Computed values

When Cu$_{\mathrm{Au}}$ in HfZr$_{2}$PtAu$_{2}$Al$_{3}$ [Amm2, No. 38] (1 of 8 replaced) is calculated with DFT (r2SCAN), the ΔE$_{sub}$ is 0.82 eV.
When Sc substituting for Y (site 2 of 3) in LaY5N6 [C2/m] (1 in 20) is calculated with DFT (r2SCAN), the calculated largest E$_{g}$ near the Fermi energy is 0.588 eV and the calculated E$_{LUMO}$ − E$_{HOMO}$ is 0.588 eV.